Simulation summary

Q: What does HSE06 give for Na2TlVSe4 [I-42m, #121]?
A: The computed Eg^dir is 1.63 eV.

Q: What does PBEsol give for Rb2Tl8S5 [I422, #97]?
A: The computed band-gap energy is 0.2 eV.